Calculated properties

According to BLYP, the (100) surface of BaSi (Cmcm) (4.9 Å film) (remark: doubtful: it includes the strain energy of another functional's geometry) has a surface energy of 0.67 J/m².
According to LDA, the tetragonal Ag$_{2}$HgSiTe$_{4}$(100) surface (I$\bar{4}$2m, tetragonal) (12.4 Å film) has a surface energy of 0.51 J/m².
At the GGA-PBE level, the orthorhombic ordered WGe$_{0.5}$Si$_{1.5}$(010) surface (Amm2, orthorhombic) (9.1 Å film) (remark: doubtful: it includes the strain energy of another functional's geometry) shows a surface energy of 2.09 J/m².
At the AM05 level, the theta-tantalum nitride(11$\bar{2}$0) surface (8.9 Å film) (remark: doubtful: it includes the strain energy of another functional's geometry) shows a surface energy of 3.35 J/m².